Computed values

optB86b-vdW gives a substitutional copper dopant in Pd (site fraction 1/27) (remark: doubtful) a DOS within ~0.4 eV of E_F of 1.485 states/eV per atom.

WC gives La3 O6 Ti1 in P-62m, hexagonal an atomic volume of 20.1 Å^3/atom.

MACE-MPA-0 (machine-learned potential) predicts that LiNiO2 in I41/amd has an atomic volume of 8.8 Å^3/atom.

PBE gives C6 Hf1 Sn5 in P31m, trigonal a computed energy band gap of 1.63 eV.

PET-MAD-S 1.6 (machine-learned potential) gives RhCuAl4 in I422 a single-crystal elastic constant C44 of 20.72 GPa.

PBEsol gives cadmium replacing magnesium (site 1 of 7) in Ba1 Ga1 Mg14 in Amm2, orthorhombic (site fraction 1/28) a DOS within ~0.4 eV of E_F of 0.456 states/eV per atom.

HSE06@PBE predicts that the (110) surface of chalcopyrite CdGeP2 in I-42d (8.1 Å film) has a computed energy band gap of 1.60 eV. Experimentally, bulk CdGeP2 (chalcopyrite, I-42d) has a band gap of 1.72 eV (298 K, direct).

r²SCAN gives wurtzite CdS a computed minimum direct band gap of 1.620 eV. Experimentally, it has a band gap of 2.4 eV (295 K).

PBE+D3(BJ) gives Br1 In2 P1 in Pmn21, orthorhombic (remark: without LO-TO splitting) a highest phonon wavenumber at q = 0 (without LO–TO splitting) of 282 cm-1.

PBE+rVV10L gives a sheet of SnPtSe4 in C2/m (1 layer) a conduction band minimum below the vacuum level of 4.67 eV.

r²SCAN gives Sn2W2S4Te3Se in P3m1 a DOS within ~0.4 eV of E_F of 0.320 states/eV per atom.

PET-OMAD-S+D3(BJ) (machine-learned potential) predicts that Hg1 S1 Se1 Zn1 in P3m1, trigonal has an atomic volume of 23.0 Å^3/atom.

r²SCAN gives a neutral In-on-Sc antisite in ScInAl2N4 in P3m1 (32-atom cell, from the pure elements) a formation energy of 3.73 eV.

PBE predicts that tungsten replacing hafnium in Hf1 Si4 Ti3 in Pm, monoclinic (site fraction 1/4) has a DOS within ~0.4 eV of E_F of 0.426 states/eV per atom.

r²SCAN predicts that La7 Sc1 in P-6m2, hexagonal has a ΔE_f of 0.04 eV per atom.

SevenNet-l3i5 (machine-learned potential) predicts that the (11-20) surface of ScAlO3 in R-3 (5.0 Å film) has a surface formation energy of 1.30 J/m².

PBEsol predicts that Bi1 Sb3 Te6 in Cm, monoclinic has a lattice constant a of 15.18 Å, a b-axis length of 4.254 Å, a unit-cell parameter c of 9.746 Å, a ρ of 7.093 g/cm3, an average nearest-neighbor distance ⟨d_NN⟩ of 2.906 Å and a conventional unit-cell parameter β of 94.78 deg.

LDA gives a neutral tin-site vacancy in Ag2 Sn2 Sr1 in I4/mmm, tetragonal (cell size N_atoms = 25) a mean outward relaxation of the nearest neighbours around the defect of -0.636 Å and a maximum host-atom displacement of 1.276 Å.

HSE06@PBE gives a neutral H interstitial in Mg4STe3 in P3m1 (32-atom cell) a computed energy gap between occupied and unoccupied states of 1.223 eV, a total spin magnetic moment of the cell of 1 μ_B and a max. atomic spin moment m_s of 0.163 μ_B.

PBEsol predicts that the wurtzite MgTe(11-20) surface (6.8 Å thick) has a surface formation energy of 0.36 J/m².

PBEsol predicts that a neutral carbon-site vacancy in C1 Si5 in Imm2, orthorhombic (cell size N_atoms = 30) (remark: doubtful: the average over energy may be far from the value at the Fermi level itself, and can even change the other way) has a DOS within ~0.4 eV of E_F of 0.139 states/eV per atom.

PBE+D3 gives the Br1 Cs1 F6(11-20) surface in R-3, rhombohedral (8.0 Å thick) (remark: doubtful: it includes the strain energy of another functional's geometry) a surface formation energy of 0.16 J/m².

rev-vdW-DF2 predicts that a sheet of rhombohedral graphite (C) in R-3m, rhombohedral (3L) has an average nearest-neighbor distance ⟨d_NN⟩ of 1.423 Å, a geometric thickness (center to center of the outermost atoms) of 6.690 Å and a mean interlayer distance of 3.345 Å.

r²SCAN+D4 predicts that Bi1 Ga1 In1 Sb1 in R3m, rhombohedral (remark: doubtful) has a DOS within ~0.4 eV of E_F of 0.084 states/eV per atom.